CsRb3Mn2Sb4 in Amm2 | TASK | magnetic moment 0.80 μB/atom
C₃I₃P₃ in R-3c, No. 167, P = 3 GPa | HSE06+D3 | electron effective mass 0.51 m_e
GaBN₂ in P-4m2, No. 115 | SCAN+rVV10 | volume 8.3 Å³/atom
Fr₈Pd₄SbP₃ in Imm2, No. 44 | PET-MAD-S 1.6 (machine-learned potential) | formation energy -0.45 eV/atom